splitting of surface-bound HCO into surface-bound CH and one oxygen adatom on the silicon/titanium-terminated (131) face of C54 TiSi2 (a-axis shortest, c-axis longest) / harmonic transition-state theory on r2SCAN+rVV10//rev-vdW-DF2 (remark: the same calculation in rev-vdW-DF2 missed its lab check on barriers) / log10(k_f/s⁻¹) at 200 °C: 3.5 / log10(k_f/s⁻¹) at 300 °C: 5.2 / log10(k_f/s⁻¹) at 400 °C: 6.4 / base-10 logarithm of the per-site reverse rate constant in s⁻¹ at 300 °C and unit coverages: -10.4
monoclinic HfO2 [P21/c, no. 14], Fe in an interstitial position, total spin moment of 2 μB in the 0 charge state and 1 μB in the -1 charge state / DD-r2SCAN (remark: a lower electronic state was found; the host also self-traps holes; such values missed their lab check) / vertical emission energy for radiative hole capture at charge state -1: 4.92 eV
the reaction IrF6* → IrF5* + F* on Si-terminated IrSi(011) (axes b < a < c) precovered with 3.8 N(CH3)2 per nm², 1.57 nm² cell / rev-vdW-DF2 (remark: this method missed its lab check on clean surfaces' barriers; the layer rearranges into a higher form than its reference, and a lower one may exist; any barrier to entering the layer is left out) / E_a,app (from the gas-phase reactant): -4.28 eV
Cu_Ti in TiSi(210) (Si/Ti-terminated, site depth 3.1 Å), cell axes ordered b < c < a / r2SCAN+rVV10 on rescaled rev-vdW-DF2 geometries (remark: the same calculation in rev-vdW-DF2 missed its lab check on pure metals) / E_f(Cu_Ti) with respect to solid Cu and Ti: 2.94 eV / segregation energy E_seg with respect to the same type of site at a depth of 5.1 Å (negative if this site is favoured): -0.17 eV